Calculated properties

AgAuNb₂S₄ (#164) / r2SCAN / plasma frequency: 0.66 eV / RMS Fermi velocity: 2.27 ×10⁵ m/s / electrical resistivity times electron MFP: 282 ×10⁻¹⁶ Ω m² / ħω_p,min: 0.63 eV / highest plasma frequency ω_p in any direction: 0.68 eV / ρλ product along the best axis: 249 ×10⁻¹⁶ Ω m²
Hf4AuZn (P4/mmm) / r2SCAN / plasma frequency: 3.34 eV / RMS Fermi velocity: 3.84 ×10⁵ m/s / electrical resistivity times electron MFP: 18.7 ×10⁻¹⁶ Ω m² / ħω_p,min: 2.64 eV / highest plasma frequency ω_p in any direction: 3.64 eV / ρλ product along the best axis: 16.2 ×10⁻¹⁶ Ω m²
Ni2CoS3 (P3m1) / r2SCAN / plasma frequency: 3.79 eV / RMS Fermi velocity: 4.38 ×10⁵ m/s / electrical resistivity times electron MFP: 15.7 ×10⁻¹⁶ Ω m² / ħω_p,min: 0.32 eV / highest plasma frequency ω_p in any direction: 4.64 eV / ρλ product along the best axis: 10.5 ×10⁻¹⁶ Ω m²
Au3In2Ga (C2/c) / r2SCAN / plasma frequency: 7.06 eV / RMS Fermi velocity: 10.3 ×10⁵ m/s / electrical resistivity times electron MFP: 10.9 ×10⁻¹⁶ Ω m² / ħω_p,min: 6.89 eV / highest plasma frequency ω_p in any direction: 7.36 eV / ρλ product along the best axis: 10.3 ×10⁻¹⁶ Ω m²
K2AgGeBr6 (P21/c) / r2SCAN+rVV10 / plasma frequency: 2.02 eV / RMS Fermi velocity: 5.18 ×10⁵ m/s / electrical resistivity times electron MFP: 62.9 ×10⁻¹⁶ Ω m² / ħω_p,min: 1.88 eV / highest plasma frequency ω_p in any direction: 2.15 eV / ρλ product along the best axis: 59.6 ×10⁻¹⁶ Ω m²
HfVSi (P4/nmm) / r2SCAN / plasma frequency: 3.82 eV / RMS Fermi velocity: 4.86 ×10⁵ m/s / electrical resistivity times electron MFP: 16.9 ×10⁻¹⁶ Ω m² / ħω_p,min: 2.83 eV / highest plasma frequency ω_p in any direction: 4.23 eV / ρλ product along the best axis: 13.9 ×10⁻¹⁶ Ω m²
Ti3VC2As2 (P3m1) / r2SCAN / plasma frequency: 2.95 eV / RMS Fermi velocity: 2.64 ×10⁵ m/s / electrical resistivity times electron MFP: 16.2 ×10⁻¹⁶ Ω m² / ħω_p,min: 2.89 eV / highest plasma frequency ω_p in any direction: 3.08 eV / ρλ product along the best axis: 14.4 ×10⁻¹⁶ Ω m²
Mg₄Pd₉Al₂₄ (#2) / r2SCAN / plasma frequency: 3.75 eV / RMS Fermi velocity: 6.25 ×10⁵ m/s / electrical resistivity times electron MFP: 23.7 ×10⁻¹⁶ Ω m² / ħω_p,min: 2.69 eV / highest plasma frequency ω_p in any direction: 4.25 eV / ρλ product along the best axis: 18.9 ×10⁻¹⁶ Ω m²
NiRh5Al4 (P4/mmm) / r2SCAN / plasma frequency: 3.81 eV / RMS Fermi velocity: 4.85 ×10⁵ m/s / electrical resistivity times electron MFP: 20.7 ×10⁻¹⁶ Ω m² / ħω_p,min: 3.30 eV / highest plasma frequency ω_p in any direction: 4.04 eV / ρλ product along the best axis: 17.3 ×10⁻¹⁶ Ω m²
TiNb2Au (P4/mmm) / r2SCAN / plasma frequency: 5.13 eV / RMS Fermi velocity: 4.09 ×10⁵ m/s / electrical resistivity times electron MFP: 8.42 ×10⁻¹⁶ Ω m² / ħω_p,min: 4.07 eV / highest plasma frequency ω_p in any direction: 5.58 eV / ρλ product along the best axis: 7.30 ×10⁻¹⁶ Ω m²
MgFeRh₂ (#123) / r2SCAN / plasma frequency: 5.03 eV / RMS Fermi velocity: 6.86 ×10⁵ m/s / electrical resistivity times electron MFP: 14.9 ×10⁻¹⁶ Ω m² / ħω_p,min: 4.07 eV / highest plasma frequency ω_p in any direction: 5.45 eV / ρλ product along the best axis: 12.6 ×10⁻¹⁶ Ω m²
MnRuAs6 (C2/m) / r2SCAN / plasma frequency: 1.11 eV / RMS Fermi velocity: 3.62 ×10⁵ m/s / electrical resistivity times electron MFP: 162 ×10⁻¹⁶ Ω m² / ħω_p,min: 1.06 eV / highest plasma frequency ω_p in any direction: 1.17 eV / ρλ product along the best axis: 137 ×10⁻¹⁶ Ω m²
PdPtZn (#6) / r2SCAN / plasma frequency: 5.70 eV / RMS Fermi velocity: 6.82 ×10⁵ m/s / electrical resistivity times electron MFP: 10.7 ×10⁻¹⁶ Ω m² / ħω_p,min: 4.75 eV / highest plasma frequency ω_p in any direction: 6.71 eV / ρλ product along the best axis: 7.55 ×10⁻¹⁶ Ω m²
LaCu₂Zn₂ (#139) / r2SCAN / plasma frequency: 5.74 eV / RMS Fermi velocity: 5.94 ×10⁵ m/s / electrical resistivity times electron MFP: 9.47 ×10⁻¹⁶ Ω m² / ħω_p,min: 5.28 eV / highest plasma frequency ω_p in any direction: 5.95 eV / ρλ product along the best axis: 8.80 ×10⁻¹⁶ Ω m²
Be (#229) / r2SCAN / plasma frequency: 7.43 eV / RMS Fermi velocity: 12.1 ×10⁵ m/s / electrical resistivity times electron MFP: 11.2 ×10⁻¹⁶ Ω m²
Cu₂Zn₅Ga₁₂ (#12) / r2SCAN / plasma frequency: 5.37 eV / RMS Fermi velocity: 8.28 ×10⁵ m/s / electrical resistivity times electron MFP: 15.1 ×10⁻¹⁶ Ω m² / ħω_p,min: 4.92 eV / highest plasma frequency ω_p in any direction: 5.64 eV / ρλ product along the best axis: 13.8 ×10⁻¹⁶ Ω m²